DFT results

| crystal | space group | system | functional | a [Å] | ρ [g/cm³] | average nearest-neighbor distance ⟨dNN⟩ [Å] | shortest center-to-vertex distance in the Hf coordination polyhedron [Å] | longest Hf bond length in the first coordination shell [Å] | ΔV/V [%] |
|---|---|---|---|---|---|---|---|---|---|
| HfNiSi | F-43m | at 4 GPa | GGA-PBEsol | 5.677 | 9.629 | 2.458 | 2.458 | 2.458 | -2.242 |